Mo((CH$_3$)$_3$CN)2(N(CH$_3$)$_2$)2* → Mo(CH$_3$C(CH$_2$)(CH$_3$)N)((CH$_3$)$_3$CN)(N(CH$_3$)$_2$)2* + H* step on Mo(110) with a preadsorbed CH$_3$ layer of 5.7 nm⁻², slab area 1.75 × 10⁻¹⁴ cm² per cell by rev-vdW-DF2 (remark: getting through the layer probably has a higher barrier) -> TS C···H distance (bond cleavage) 1.56 Å, ν‡ (magnitude of the imaginary frequency, fixed slab) 1121 1/cm, total net Bader charge of the adsorbed species in the TS geometry -1.66 e, zero-point energy contribution to the forward activation barrier -0.05 eV
silver at the coincidence-lattice interface between Mo(110) and bcc Ta(110), solute coverage 1 atom per 0.63 nm², 9:8 coincidence cell, 19.5° rotation, Ta strained 1.1% and 1.1% by r²SCAN (remark: not checked against measurements; an idealized interface, with no sites tried inside the Ta; an atom of the conductor has entered the other material) -> segregation energy E$_{seg}$^surf for the Ta free surface exposed by fracture, measured from a substitutional bulk Mo site (< 0 if bound) -3.40 eV
a Ge dangling bond (backed by two O and one Ge) near the interface of GeO2 on Ge(001) (model 2), 1.1 Å into the amorphous GeO2 from interface 1, total charge 0, reaction: Ge-H + H2O → Ge-OH + H2 by HSE (remark: one path at one site in one model; an end point may not be fully relaxed; more than one step, with one saddle converged; the path dips below its end; not checked against measurements) -> energy of the transition state relative to the final state 0.97 eV
In-Ga-O in the amorphous phase (In:Ga at. ratio 1:2), In atom (bonded to 6 O; to 5 O without the defect; 2.45 Å from the defect) at interstitial H (charge +1; as a hydroxyl; nearest metals Ga at 2.3 Å, Ga at 2.4 Å, In at 2.5 Å, Ga at 3.0 Å and In at 3.0 Å) by HSE06 on r²SCAN geometries (remark: such values missed their lab check, which had only other elements; a learned potential made the glass) -> indium-115 quadrupolar coupling C_Q -221 MHz
O vacancy in amorphous In–Ga–Zn–O with a cation ratio In:Ga:Zn of 4:1:1, number of atoms: 174, sample index: 6, Fermi level: CBM, reference: ½O$_2$ by HISS (remark: a learned potential made the glass; not checked against measurements) -> formation energy E^f[X^q] of the lowest-energy site, q = +2 2.00 eV
Si-I, $\mathrm{Li_{i}}$-$\mathrm{Au_{Si}}$ associate, charge -1, spin 1/2, about C1 symmetry, nucleus: Au with 4 Si at 2.35 to 2.44 Å and 1 Li at 2.44 Å, part of the defect, 2.44 Å from the atom with the most spin by HSE -> Voronoi spin population of the atom 0.189 electrons, net s-electron spin within the atom's projector augmented-wave sphere -0.001 electrons, l = 1 component of the spin population in the atom's PAW sphere 0.071 electrons, d-orbital spin population in the atom's PAW sphere 0.061 electrons
post-reaction complex of the ligand exchange AlF$_3$ + SnCl$_4$ → AlClF$_2$ + SnCl$_3$F in the gas phase, singlet spin state by r²SCAN-D4//ωB97X-D3(BJ) (remark: not checked against measurements) -> enthalpy minus the summed enthalpies of the isolated reactants, all at 298 K -80.0 kJ/mol
tetragonal Al$_3$Os$_2$ (space group I4/mmm), free-standing 0.22 nm thick (110) film, 1 monolayer, 300 K, transport along [1$\bar{1}$$\bar{1}$] by PBEsol on rescaled r²SCAN geometries (remark: not checked against measurements) -> width-normalised ballistic conductance for a chemical potential shift of -0.2 eV 2.19 G₀/nm, width-normalised ballistic conductance for a chemical potential shift of -0.1 eV 2.36 G₀/nm, width-normalised ballistic conductance for a chemical potential shift of +0.1 eV 2.53 G₀/nm, width-normalised ballistic conductance for a chemical potential shift of +0.2 eV 1.99 G₀/nm